DFT results

r²SCAN gives an In atom (with a share of the trapped electrons; neighbours O at 2.15, 2.16, 2.19 and 2.20 Å; nearest metal Ga at 2.92 Å; 4.7 Å from the defect) at an O vacancy holding one H (charge -1; as H on metal; the missing O was bonded to 2 Ga and 1 Zn; nearest metals Ga at 1.9 Å, Zn at 2.5 Å, Ga at 2.9 Å, Ga at 3.1 Å and In at 3.6 Å) in amorphous InGaZnO4 (remark: not checked against measurements; a learned potential made the glass; metals trap two of the electrons, and in HSE06 such forms are almost never as stable as charge +1; includes a lasting rearrangement of the glass; without the cell's charged background, about 0.2 eV higher per unit of positive charge; with the core hole its sign may differ) an initial-state In 1s core-level shift (CLS) from the mean In binding energy in the defect-free film of 0.30 eV and a defect-induced initial-state shift in the In 1s binding energy of the same atom of -0.39 eV.